DFT results

Na(i)-C(Si) in c-elemental silicon (spin magnetic moments of 0 and 1 μB in charge states +1 and 0, respectively) was studied in HISS (remark: one charge is never the lowest (negative U); the pair isn't bound at some charges; from an extrapolated curve; such values missed their lab check), where its reorganisation energy λ for q = 0, starting at the q = +1 equilibrium geometry equals 0.64 eV.
Mo(Al) in corundum (aluminum(III) oxide) (spin magnetic moments of 3 and 2 μB in charge states 0 and -1, respectively) was studied in HISS (remark: a lower electronic state was found; such values missed their lab check), where its reorganisation energy λ for q = 0, starting at the q = -1 equilibrium geometry equals 1.27 eV, its Huang–Rhys factor in charge state 0, starting from the geometry of charge state -1 equals 16, its effective phonon energy ħΩ in charge state 0, along the 0/-1 configuration coordinate equals 71 meV, its reorganisation energy λ for q = -1, starting at the q = 0 equilibrium geometry equals 1.19 eV, its Huang–Rhys factor in charge state -1, starting from the geometry of charge state 0 equals 15 and its effective phonon energy ħΩ in charge state -1, along the 0/-1 configuration coordinate equals 68 meV.
F(i)-V(Ga) in wurtzite gallium mononitride (P6_3mc) (spin magnetic moments of 0 and 1 μB in charge states -2 and -3, respectively) was studied in HISS (remark: a lower electronic state was found; one charge is never the lowest (negative U); such values missed their lab check), where its reorganisation energy λ for q = -2, starting at the q = -3 equilibrium geometry equals 3.08 eV.
H(i) in c-boron nitride (net spin moment: 1 μB for charge 0, 0 μB for charge -1, metastable defect configuration for charge 0) was studied in HISS (remark: such values missed their lab check), where its reorganisation energy λ for q = 0, starting at the q = -1 equilibrium geometry equals 2.11 eV, its Huang–Rhys factor in charge state 0, starting from the geometry of charge state -1 equals 19, its effective phonon energy ħΩ in charge state 0, along the 0/-1 configuration coordinate equals 110 meV, its reorganisation energy λ for q = -1, starting at the q = 0 equilibrium geometry equals 1.38 eV, its Huang–Rhys factor in charge state -1, starting from the geometry of charge state 0 equals 12 and its effective phonon energy ħΩ in charge state -1, along the 0/-1 configuration coordinate equals 107 meV.